Simulation summary

r2SCAN+rVV10 run on Bi2Y4N in No. 139 finished: wavelength (dip in reflectance) = 600 nm, reflectance (dip in reflectance) = 24 %